crystal, symmetry, system, method, remark, result
α-alumina, #167, "pair made of a La dopant on an Al site and a vacancy on the O sublattice, net spin 1 μB at charge +1 and 0 μB at charge 0", r2SCAN, this method missed its lab check, ε(+/0) − Ev 4.01 eV; donor ionization energy (+/0) 3.14 eV
"β-Si₃N₄(0001) (6.0 OH/nm², 6.0 NH/nm²)", -, "C atom (bonded to 3 H and C; C-C 1.54 Å) of intact adsorbed AlEt3, coverage 0.67 per nm²", PBEsol ΔSCF on r2SCAN+rVV10 geometries, "not checked against measurements; the surface is metastable, as it has a lower form", EB(C 1s) − EB(C 1s of C bonded to 3 H and C in gaseous AlEt3) -1.19 eV
Ru(0001) covered by a quarter monolayer of hcp-hollow O in a (2×2) structure, -, "band of the C-H stretch of CH bonded to two C and two Ru (one mode per cell) at the reacting site after the step RuCp2 → C10H9Ru* + H* (RuCp2 dissociates at a C-H bond of a ring), 1.0 nm² cell", PBEsol, such values missed their lab check in r2SCAN+rVV10; the product may have lower forms, ν̃_harm 2946 cm-1
(110) face of GaSb with no preadsorbed species, -, "etch step *Ga + *SbH2 + HBr(g) → *Ga-Br + SbH3(g) (HBr turning SbH2 into SbH3; once the site has reacted with 2 HBr), 1.58 nm² cell", RPBE//r2SCAN+rVV10, not checked against measurements, adsorption energy of the pre-reaction complex (negative if exothermic) -0.03 eV; net energy change from isolated reactants to isolated products 0.04 eV; ΔEr for the most favorable site identified (isolated reactants → isolated products) -0.68 eV; E(adsorbed products) − E(separated reactants) 0.34 eV
bare Cu(111), -, "N atom (bonded to O and Co, and to 2 Cu of the surface) of intact adsorbed Co(CO)3(NO), coverage 1.14 per nm²", r2SCAN ΔSCF on r2SCAN+rVV10 geometries, "its lab check passed, but had no case like this", "N 1s BE (vs. EF, one-point calibration to experiment) 398.38 eV"
bare bixbyite In₂O₃(111) slab, -, "etch step *InF2 + HF(g) → *InF2-F + H (on 1 O), where F is shared with In and In (HF splitting its H-F bond; once the site has reacted with 2 HF), 1.78 nm² cell", RPBE//r2SCAN+rVV10, not checked against measurements, adsorption energy of the pre-reaction complex (negative if exothermic) -0.65 eV; reaction energy ΔEr (product relative to isolated reactants) 0.46 eV
diamond cubic silicon, -, "pair made of substitutional Au and substitutional Ga, net spin 2 μB at charge 0 and 1 μB at charge -1", DD-r2SCAN + one-dimensional multiphonon theory with HSE06 coupling, "the spin is unsure; from an extrapolated curve; other routes probably dominate; such values missed their lab check badly, and real capture can be far faster", "electron capture cross section by direct multiphonon emission at 300 K for the defect in charge state 0 9.3e-20 cm²; σp (direct multiphonon, 300 K, q = -1) 3e-22 cm²"
"edge-site Si(OH)₂-Si bond of a Si10 cluster model of H-terminated Si(100), oxidized in water by a H₂O₂ + HF mixture", -, "3 further explicit waters, etchant at 1 mol/L, its parts already together, multistep oxidation", LC-ωPBE-D3(BJ)/SMD//B3LYP-D4, this method missed its lab check, maximum Gibbs energy rise from the reactants or any minimum to a later transition state at 25 °C 102.5 kJ/mol; log10 of the per-bond transition state theory rate in s⁻¹ at 25 °C with 1 M preformed etchant complex -5.2
gaseous Sb(OEt)2, -, name: diethoxoantimony, binary-encounter-Bethe (BEB) theory on G0W0 levels//ωB97X-D3(BJ), not checked against measurements, total electron impact ionisation cross-section at 8 eV 0.0632 Å²; total electron impact ionisation cross-section at 10 eV 0.393 Å²; total electron impact ionisation cross-section at 12 eV 1.17 Å²; total electron impact ionisation cross-section at 15 eV 3.13 Å²; total electron impact ionisation cross-section at 20 eV 7.46 Å²; total electron impact ionisation cross-section at 30 eV 13.8 Å²
4H-SiC (P63mc) with V on 2.78% of the Si sites (1.3×10²¹ cm⁻³), -, "periodic array of neutral dopants, site beside 4 C (quasi-cubic), at the undoped r2SCAN lattice, site symmetry m, no spin-orbit coupling", HSE06 on r2SCAN geometries, "not checked against measurements; another form is close in energy, and other methods may prefer it", minority-spin energy shift of the lowest split CBM component (doped minus undoped) -0.180 eV; spectral weight w of the lowest-lying sublevel of the minority-spin conduction-band edge 49 %; energy shift on doping of the second-lowest component of the split conduction band minimum in the minority-spin channel 0.047 eV; spectral weight of the second-lowest CBM-derived level (minority spin) 31 %; doping shift of the third-lowest level of the split conduction-band edge in the minority-spin channel 0.257 eV; minority-spin weight of the third-lowest level split from the CBM 13 %
niobium nitride, #187, "Bi diffusion via vacancies, on Nb's site, paired with a vacancy of Nb", RPBE on r2SCAN geometries, not checked against measurements, solute–vacancy binding enthalpy at 0 K (positive when the pair is bound) 0.64 eV
α-gallium nitride, -, "pair made of a Be dopant on a Ga site and a P dopant on a N site, charge +1, C1 symmetry, local vibrational mode: the 4th highest of 8, mostly of atoms other than the defect's Be, in a phonon gap", r2SCAN, -, squared amplitude of the normalised mass-weighted eigenvector on one N atom at a distance of 1.73 Å from the defect Be 0.45; mode KE fraction on one P (2.14 Å from defect Be) 0.34; KE(defect Be)/KE(mode) 0.07; mode KE fraction on one nearby Ga 0.04; squared amplitude of the normalised mass-weighted eigenvector on one N atom at a distance of 1.68 Å from the defect Be 0.02